Calculated properties

BEEF-vdW gives RuNiP [F-43m] a volume of 13.1 Å³/atom.
PBEsol predicts that CuPt-type InGaP₂ ((10-10) biaxial strain, ε = +3%) has a volume of 23.6 Å³/atom.
HSE06 predicts that Mn₂PtGe [P4/mmm] (-3.6% uniaxial strain parallel to [100]) has a volume of 15.5 Å³/atom.
LDA predicts that NbCo₄Al [F-43m] (+1.5% uniaxial strain parallel to [001]) has a volume of 11.5 Å³/atom.